Calculations on monoclinic O12V2Y5 (C2/m, no. 12) with r2SCAN+U shifted to the HSE06 gap yield a refractive index at 589 nm (along b) of 0.00, a refractive index at 589 nm (along c) of 2.15 and a refractive index at 589 nm (perpendicular to the bc plane) of 2.39.

Calculations on orthorhombic ordered AuBr0.25Cl0.75 (Cmm2, no. 35) with r2SCAN+rVV10 shifted to the HSE06 gap yield a refractive index at 589 nm (along a) of 2.52, a refractive index at 589 nm (along b) of 2.53 and a refractive index at 589 nm (along c) of 2.32.

Calculations on Ag4IBr2Cl (I-42m) with r2SCAN+rVV10 shifted to the HSE06 gap yield a refractive index at 589 nm (across c) of 2.10 and a refractive index at 589 nm (along c) of 2.13.

Calculations on triclinic Ag2Bi2Cl2S3 (P-1, no. 2) with r2SCAN shifted to the HSE06 gap yield a refractive index at 589 nm (perpendicular to the ac plane) of 2.71, a refractive index at 589 nm (along c) of 2.84 and a refractive index at 589 nm (along a) of 2.92.

With r2SCAN+rVV10 shifted to the HSE06 gap, we obtain for rhombohedral Be2Cl8PuRb (R-3, no. 148) a refractive index at 589 nm (across c) of 1.70 and a refractive index at 589 nm (along c) of 1.71.

With r2SCAN+U+rVV10 shifted to the HSE06 gap, we obtain for triclinic C12H24Ca2CoN6O24 (P-1, no. 2) a refractive index at 589 nm (at 43° from b) of 1.52, a refractive index at 589 nm (at 33° from a) of 1.75 and a refractive index at 589 nm (at 14° from c) of 1.78.

With r2SCAN+rVV10 shifted to the HSE06 gap, we obtain for NpHIBr (R3m) a refractive index at 589 nm (across c) of 2.25 and a refractive index at 589 nm (along c) of 2.19.

With r2SCAN+rVV10 shifted to the HSE06 gap, we obtain for MgMnTe2 (R3m) a refractive index at 589 nm (across c) of 2.48 and a refractive index at 589 nm (along c) of 2.46.

Calculations on triclinic C7H7N3O6 (P-1, no. 2) with r2SCAN+rVV10 shifted to the HSE06 gap yield a refractive index at 589 nm (at 48° from b) of 1.49, a refractive index at 589 nm (nearly perpendicular to the ab plane) of 1.91 and a refractive index at 589 nm (at 34° from a) of 2.17.

With r2SCAN+U shifted to the HSE06 gap, we obtain for monoclinic Ba3FeGe5O14 (C2, no. 5) a refractive index at 589 nm (nearly perpendicular to the bc plane) of 1.85, a refractive index at 589 nm (along b) of 1.85 and a refractive index at 589 nm (at 4° from c) of 1.89.

Calculations on Cu(O2)F (Pmn21) with r2SCAN shifted to the HSE06 gap yield a refractive index at 589 nm (along a) of 2.55, a refractive index at 589 nm (along b) of 3.25 and a refractive index at 589 nm (along c) of 1.81.

Calculations on triclinic C21H23NO5S (P1, no. 1) with r2SCAN+rVV10 shifted to the HSE06 gap yield a refractive index at 589 nm (at 48° from b) of 1.69, a refractive index at 589 nm (at 42° from b) of 1.74 and a refractive index at 589 nm (at 41° from a) of 1.82.

Calculations on rhombohedral HSSeTa (R3m, no. 160) with r2SCAN+rVV10 shifted to the HSE06 gap yield a refractive index at 589 nm (across c) of 3.49 and a refractive index at 589 nm (along c) of 3.07.

With r2SCAN shifted to the HSE06 gap, we obtain for tetragonal Ag2CuPS4 (I-4, no. 82) a refractive index at 589 nm (across c) of 2.81 and a refractive index at 589 nm (along c) of 2.79.

Calculations on monoclinic O14Si4V2Zn3 (C2/c, no. 15) with r2SCAN+U shifted to the HSE06 gap yield a refractive index at 589 nm (nearly perpendicular to the bc plane) of 1.79, a refractive index at 589 nm (along b) of 1.83 and a refractive index at 589 nm (at 3° from c) of 1.92.

Calculations on CsNa2BiCl6 (R3) with r2SCAN shifted to the HSE06 gap+SOC yield a refractive index at 589 nm (across c) of 1.89 and a refractive index at 589 nm (along c) of 1.87.

Calculations on triclinic CaMn2Cm2Ti2O12 (P1, no. 1) with r2SCAN+U shifted to the HSE06 gap yield a refractive index at 589 nm (at 49° from b) of 2.49, a refractive index at 589 nm (at 31° from c) of 2.51 and a refractive index at 589 nm (at 42° from b) of 2.53.

Calculations on trigonal IrO6SbSr (P-31c, no. 163) with r2SCAN shifted to the HSE06 gap yield a refractive index at 589 nm (across c) of 0.80 and a refractive index at 589 nm (along c) of 2.29.

With r2SCAN+rVV10 shifted to the HSE06 gap, we obtain for orthorhombic AuTe2Y (Ima2, no. 46) a refractive index at 589 nm (along a) of 3.04, a refractive index at 589 nm (along b) of 3.47 and a refractive index at 589 nm (along c) of 4.49.

Calculations on monoclinic Br2LaS2 (C2/m, no. 12) with r2SCAN+rVV10 shifted to the HSE06 gap yield a refractive index at 589 nm (along b) of 2.02, a refractive index at 589 nm (at 32° from c) of 2.11 and a refractive index at 589 nm (at 54° from a) of 2.22.

Calculations on RbLiOsO4 (I-4) with r2SCAN shifted to the HSE06 gap yield a refractive index at 589 nm (across c) of 2.01 and a refractive index at 589 nm (along c) of 1.76.

Calculations on monoclinic C4Cl2Cs2N4Pt (C2/c, no. 15) with r2SCAN shifted to the HSE06 gap yield a refractive index at 589 nm (at 22° from a) of 1.71, a refractive index at 589 nm (at 64° from c) of 1.75 and a refractive index at 589 nm (along b) of 1.77.

With r2SCAN+rVV10 shifted to the HSE06 gap, we obtain for rhombohedral AgBr6Sr2Tl (R3, no. 146) a refractive index at 589 nm (across c) of 1.92 and a refractive index at 589 nm (along c) of 1.90.

With r2SCAN shifted to the HSE06 gap, we obtain for orthorhombic Sr3C3H2 (Cmcm, no. 63) a refractive index at 589 nm (along a) of 2.38, a refractive index at 589 nm (along b) of 2.25 and a refractive index at 589 nm (along c) of 3.69.

Calculations on triclinic C14H9ClN2O2S (P-1, no. 2) with r2SCAN+rVV10 shifted to the HSE06 gap yield a refractive index at 589 nm (at 20° from b) of 1.59, a refractive index at 589 nm (at 29° from a) of 2.10 and a refractive index at 589 nm (at 27° from c) of 2.48.

With r2SCAN+U shifted to the HSE06 gap, we obtain for monoclinic Li2Mn2NiO8Ti (C2/m, no. 12) a refractive index at 589 nm (perpendicular to the ab plane) of 2.24, a refractive index at 589 nm (along a) of 2.37 and a refractive index at 589 nm (along b) of 2.41.

Calculations on BaPb2IF5 (P4/nmm) with r2SCAN shifted to the HSE06 gap yield a refractive index at 589 nm (across c) of 2.07 and a refractive index at 589 nm (along c) of 2.00.

Calculations on orthorhombic PaRb3Te4 (Cmmm, no. 65) with r2SCAN+rVV10 shifted to the HSE06 gap yield a refractive index at 589 nm (along a) of 2.44, a refractive index at 589 nm (along b) of 2.95 and a refractive index at 589 nm (along c) of 3.13.

Calculations on monoclinic O8S2TlY (C2/m, no. 12) with r2SCAN shifted to the HSE06 gap+SOC yield a refractive index at 589 nm (at 7° from a) of 1.64, a refractive index at 589 nm (along b) of 1.65 and a refractive index at 589 nm (nearly perpendicular to the ab plane) of 1.67.

Calculations on monoclinic C6H8FeKN3O10 (P2/c, no. 13) with r2SCAN+U+rVV10 shifted to the HSE06 gap yield a refractive index at 589 nm (along b) of 0.43, a refractive index at 589 nm (at 50° from c) of 1.46 and a refractive index at 589 nm (at 34° from a) of 1.71.

With r2SCAN+U shifted to the HSE06 gap, we obtain for Sr2MnSn2O8 (C2/m) a refractive index at 589 nm (nearly perpendicular to the bc plane) of 1.93, a refractive index at 589 nm (along b) of 2.02 and a refractive index at 589 nm (at 6° from c) of 2.03.

With r2SCAN shifted to the HSE06 gap, we obtain for orthorhombic AgCuSe (Cmcm, no. 63) a refractive index at 589 nm (along a) of 3.62, a refractive index at 589 nm (along b) of 3.23 and a refractive index at 589 nm (along c) of 3.19.